First-principles data

| Formula | Space group | Functional | net magnetization [μB/atom] |
|---|---|---|---|
| LaCuMnGe₂ | I-4m2 | DFT-PBEsol | 0.68 |